DFT results

We ran bond-order (force field) on ordered CdSe<sub>0.6</sub>Te<sub>0.4</sub> in R3m (uniaxial strain ∥ [0001]: +1.5%) (remark: without LO-TO splitting) and found that its highest-frequency Γ mode without LO–TO splitting is 215 cm^-1.
We ran r2SCAN+D3(BJ)-ATM on the barium magnesium oxide BaMgO<sub>2</sub> in P3<sub>1</sub>21 (remark: without LO-TO splitting) and found that its highest-frequency Γ mode without LO–TO splitting is 645 cm^-1.